- solid Al₂O₃ in R-3c, etch reaction 1/2 Al2O3(s) + 3 CF3COOH(g) → Al(CF3COO)3(g) + 1.5 H2O(g): RPBE//r²SCAN+rVV10 (remark: only r2SCAN+rVV10 has a lab check's verdict) overall reaction energy per removed atom 0.32 eV
- HfSiO4 in I41/amd, Al on Si's site next to interstitial H, charge 0, C1 symmetry, local vibrational mode: the highest of 4, mainly a stretch of O-H: DFT-r2SCAN (remark: rough, as the stretch pulls hard on its neighbours) harmonic vibrational wavenumber 3384 1/cm, wavenumber ν̃ in the harmonic approximation for ²H on the defect's H site 2462 1/cm, harmonic vibrational frequency with ¹⁸O substituted for ¹⁶O at an O site 0.98 Å from the defect H atom 3373 1/cm
- MgO in Fm-3m, interstitial Ti, in the growth that favours it most, with chemical potentials relative to the elements of -0.07 eV for Ti: r²SCAN with HSE06 band edges (remark: a lower state may be missing; not checked against measurements) formation energy at the VBM for charge state +2 1.46 eV, formation energy at the VBM for charge state +1 6.36 eV, formation energy at the VBM for charge state 0 12.71 eV
- an isolated pair of neutral Br and Kr atoms, lowest electronic state found, relative to the separate atoms: scalar-relativistic CCSD(T) (remark: not checked against measurements) interatomic potential energy U(r) at r = 1.2 Å 78.80 eV, interatomic potential energy U(r) at r = 1.3 Å 53.97 eV, interatomic potential energy U(r) at r = 1.4 Å 37.38 eV, interatomic potential energy U(r) at r = 1.5 Å 26.37 eV, interatomic potential energy U(r) at r = 1.6 Å 19.11 eV, interatomic potential energy U(r) at r = 1.8 Å 9.822 eV
- fluorinated bixbyite In₂O₃(111) with 3.4 F/nm², ligand transfer F* + Si(CH3)4 → CH3* + SiF(CH3)3, which hands CH3 to a top In atom (originally bonded to 3 O and 3 F), 1.78 nm² supercell: ωB97M-V//r²SCAN+rVV10 (remark: not checked against measurements) adsorption energy of the reactant in the initial state, negative when bound -0.40 eV, reaction energy at infinite separation of both reactants and products 0.34 eV, reaction energy from the separated reactants to the adsorbed products, before desorption -0.37 eV, product desorption energy 0.72 eV
- Si dangling bond (backed by three N) near the interface of SiO2 on Si3N4 (model 2), z = 5.4 Å into amorphous Si₃N₄, with z = 0 at interface 1: HISS (remark: one site in one model; shallow levels aren't counted; the defect moves or rebonds away from this site) thermodynamically stable charge state with EF at the valence band maximum of amorphous Si₃N₄ 1 e, stable charge q with the Fermi energy at the amorphous Si₃N₄ conduction-band edge -1 e
- gas-phase reaction MoOI4 → MoOI3 + I: ωB97M(2)//PBE0-D3(BJ) (remark: not checked against measurements) ΔH_rxn at 298 K 64.1 kJ mol⁻¹
- GaAs in F-43m, No. 216, ordered alloy with C substituting for 1 of 8 Ga atoms, cell formula Ga₇CAs₈, SG F-43m, charge 0, tensile axis [111], other σij = 0: DFT-r2SCAN (remark: the structure may change to another form before the highest stress; run without spin, though a magnetic state lies lower at the highest stress) σ_true at 11.6% tensile strain 7.76 GPa, σ_true at 11.9% tensile strain 7.97 GPa, σ_true at 12.5% tensile strain 8.27 GPa, σ_true at 15% tensile strain 9.40 GPa, σ_true at 17.5% tensile strain 9.99 GPa, σ_true at 20% tensile strain 10.2 GPa